Computed values

1. PtSi4C4Sn (space group P3m1): PBEsol volume 12.6 Å3/atom
2. LaRhF6 (space group R-3): PBEsol (remark: doubtful) volume 17.5 Å3/atom
3. ordered SrS0.75Se0.25 (space group Pm-3m): PET-MAD-S 1.6+D3(BJ) (machine-learned potential) (remark: without LO-TO splitting) top zone-centre optical mode 206 cm⁻¹
4. ZrRuTe (space group F-43m): WC hole effective mass m_h* harmonically averaged over directions 0.717 m_e, Hill shear modulus 64.82 GPa, Young's modulus (Voigt–Reuss–Hill average) 170.5 GPa, C11 246.5 GPa, C12 107.2 GPa
5. Cu2GaAlTe2Se2 (space group C2): mBJ hole effective mass m_h* harmonically averaged over directions 0.405 m_e
6. Nb2AuC (space group P63/mmc): PBEsol+DMFT maximum dynamically screened moment of a d shell in the paramagnetic state 0.046 μB, maximum instantaneous local moment of a d shell 1.694 μB, mass enhancement factor 1.074
7. ZrSiNbN3 (space group P3m1): HSE06 D(E) averaged from about 0.2 eV below to about 0.2 eV above E_F 0.225 states/eV per atom, Hill shear modulus 157.2 GPa, Young's modulus (Voigt–Reuss–Hill average) 399.4 GPa, C11 477.2 GPa, C12 225.3 GPa, C13 162.4 GPa
8. Pd2CuSn4 (space group R-3m), (10-10)-plane biaxial strain: -0.8%: PBEsol D(E) averaged from about 0.2 eV below to about 0.2 eV above E_F 0.363 states/eV per atom, strain energy 0.977 meV per atom, mean in-plane stress (negative in compression) -0.975 GPa